[DFT (r2SCAN)] Na₄U₃MoN₈ (No. 166): hole eff. mass (ab plane) = 16 m_0, hole effective mass along [001] = 20 m_0
[r²SCAN+rVV10] C9H13F6N2O2PRu (P1): effective mass of holes in the [101] direction = 11 m_0
[r²SCAN+rVV10] C₁₂H₁₇ClO₃ (No. 2): effective mass of holes in the [101] direction = 20 m_0, effective mass of holes in a direction inclined at 22° to [101̄] = 28 m_0
[r²SCAN+rVV10] C₅H₆N₄OS (No. 15): m_h* normal to the bc plane = 7.5 m_0, hole effective mass along [001] = 13 m_0, hole effective mass along b = 15 m_0
[DFT (r2SCAN)] Na₂Ag₂CdCl₆ (No. 12): m_h* (6° from c*) = 2.0 m_0, hole effective mass along b = 3.2 m_0, hole effective mass at 6° from the a axis = 6.2 m_0
[r²SCAN+rVV10] CaPa₂S₆ (No. 162): hole eff. mass (ab plane) = 3.9 m_0, hole effective mass along [001] = 0.89 m_0
[r²SCAN+rVV10] C₁₃H₁₇N₃O₄ (No. 2): effective mass of holes in a direction inclined at 14° to [101] = 2.9 m_0, effective mass of holes in the [101̄] direction = 14 m_0
[r²SCAN+rVV10] Ca₅Al₂Sb₆ (No. 55): hole effective mass along [001] = 0.17 m_0, hole effective mass along b = 1.2 m_0, m_h* along a = 5.9 m_0